Q: What does HSE06 on r²SCAN+rVV10 geometries give for antipolar orthorhombic (Pbca) Hf0.5Zr0.5O2 with Y on 6.25% of the cation sites, Ce on 3.12% of the cation sites and compensating vacancies on 1.56% of the O sites (stress-free, one quasi-random Zr15Hf14Y2CeO63 cell) (remark: not checked against measurements)?
A: The total energy difference with respect to the polar Pca2_1 polymorph is -2.4 meV per formula unit.

Q: What does DFT (r2SCAN) give for HfO$_{2}$:Sr (monoclinic P21/c, Sr = 6.25% of cations, compensating V_O = 3.12% of O sites, adjacent cation planes ⊥ polar-phase b filled sequentially with Sr) (supercell of Hf$_{30}$Sr$_{2}$O$_{62}$, σ$_{ij}$ = 0 for all components) (remark: not checked against measurements)?
A: The total energy difference with respect to the polar Pca2_1 polymorph is -36.8 meV per formula unit.

Q: What does r²SCAN+rVV10 give for charge-compensated Nd-doped HfO$_{2}$, space group Pbcn (No. 60), 6.25% cation-site doping, 1.56% of O sites vacant (stress-free, Hf$_{30}$Nd$_{2}$O$_{63}$ SQS supercell, one configuration) (remark: not checked against measurements)?
A: The total energy difference with respect to the polar Pca2_1 polymorph is 81.7 meV per formula unit.

Q: What does DFT (LDA) give for HfO$_{2}$ with the monoclinic P21/c structure and dual cation substitution by Sc (3.12%) and Nb (3.12%) (stress-free, Hf$_{30}$ScNbO$_{64}$ SQS supercell, one configuration) (remark: not checked against measurements)?
A: The total energy difference with respect to the polar Pca2_1 polymorph is -50.3 meV per formula unit.